Calculations on an AlTi4N3(0001)/YScO3(100) junction with r2SCAN+rVV10 yield a shortest interfacial contact distance of 1.97 Å and an interface dipole potential of 2.43 eV.
With r²SCAN, we obtain for a Sc2Pt/N-terminated diamond(001) Schottky contact an interfacial energy per unit area (γ_int) of 1.09 J m⁻².